DFT results

According to DFT-r2SCAN, a regular Si-Si bond site near the interface in model 3 of the SiO2/Si(001) stack (1.6 Å into the Si from interface 1, total charge 0, reaction: Si-Si + H2S → Si-SH + H-Si) (remark: one path at one site in one model; an end point may not be fully relaxed; not checked against measurements) has an initial-state energy on the reaction path, measured from the bare neutral site and isolated H2S of 0.76 eV.